DFT results

Q: What does r²SCAN give for BiPdSbO6 in P-31c (at 600 K)?
A: The lattice thermal conductivity within one 100 nm grain (a) is 3.3 W/(m K), the lattice thermal conductivity within one 100 nm grain (b) is 3.3 W/(m K) and the lattice thermal conductivity within one 100 nm grain (c) is 2.4 W/(m K).

Task: estimate the r²SCAN+rVV10 result for SnB2O3F2 in P31m (at 600 K).
Answer: lattice thermal conductivity within one 100 nm grain (a) 5.6 W/(m K), lattice thermal conductivity within one 100 nm grain (b) 5.6 W/(m K) and lattice thermal conductivity within one 100 nm grain (c) 1.3 W/(m K)

Task: estimate the r²SCAN result for FeU2S5 in C2/c (at 300 K).
Answer: lattice thermal conductivity within one 100 nm grain (a) 1.6 W/(m K), lattice thermal conductivity within one 100 nm grain (b) 1.4 W/(m K) and lattice thermal conductivity within one 100 nm grain (c) 1.9 W/(m K)

Q: What does r²SCAN+U give for orthorhombic SmMnO3 (at 600 K)?
A: The lattice thermal conductivity within one 100 nm grain (a) is 2.3 W/(m K), the lattice thermal conductivity within one 100 nm grain (b) is 3.4 W/(m K) and the lattice thermal conductivity within one 100 nm grain (c) is 2.6 W/(m K).

Q: What does r²SCAN give for AuInO2 in R-3m (at 300 K)?
A: The lattice thermal conductivity within one 100 nm grain (a) is 11 W/(m K), the lattice thermal conductivity within one 100 nm grain (b) is 11 W/(m K) and the lattice thermal conductivity within one 100 nm grain (c) is 17 W/(m K).

Q: What does r²SCAN give for Sr2CeO4 in Pbam (at 300 K)?
A: The lattice thermal conductivity within one 100 nm grain (a) is 3.5 W/(m K), the lattice thermal conductivity within one 100 nm grain (b) is 3.4 W/(m K) and the lattice thermal conductivity within one 100 nm grain (c) is 5.6 W/(m K).

Task: estimate the r²SCAN+U result for FeIn2O4 in I4_1/amd (at 600 K).
Answer: lattice thermal conductivity within one 100 nm grain (a) 3.3 W/(m K), lattice thermal conductivity within one 100 nm grain (b) 3.3 W/(m K) and lattice thermal conductivity within one 100 nm grain (c) 3.2 W/(m K)

Task: estimate the r²SCAN+U result for Ca3Mg2Fe(CO3)6 in P-1 (at 300 K).
Answer: lattice thermal conductivity within one 100 nm grain (a) 3.8 W/(m K), lattice thermal conductivity within one 100 nm grain (b) 3.4 W/(m K) and lattice thermal conductivity within one 100 nm grain (c) 3.5 W/(m K)